| crystal | space group | case | method | formation enthalpy [eV/atom] | experiment |
|---|---|---|---|---|---|
| hexagonal ordered K₀.₅Li₀.₅O | P6₃/mmc | - | r2SCAN+rVV10 | -1.36 | - |
| Ca2Pb | Pnma | - | r2SCAN | -0.72 | formation enthalpy -209.2 kJ/mol (orthorhombic, 298 K) |
| rhombohedral K₂Sr₂Pt | R-3m | - | r2SCAN+rVV10 | -0.34 | - |
| KBi2Po2 | R-3m | - | r2SCAN+rVV10 | -0.23 | - |
| monoclinic CsGaH₃ | C2/m | - | r2SCAN | -0.29 | - |
| CsSbO2 | C2/c | - | r2SCAN+rVV10 | -1.68 | - |
| K4MgMoN4 | I222 | - | PBEsol | -0.39 | - |
| orthorhombic AlSI | Pca2₁ | - | r2SCAN+rVV10 | -1.04 | - |
| monoclinic ordered Ta₀.₅Nb₀.₅O₂Cl | P2₁/m | no spin | r2SCAN+rVV10 | -2.59 | - |
| orthorhombic Ti₂BeAlB | Amm2 | - | r2SCAN | -0.57 | - |
| TaMoS4 | R3m | - | r2SCAN+rVV10 | -1.08 | - |
| monoclinic WB₂O₆ | Cm | - | r2SCAN | -2.40 | - |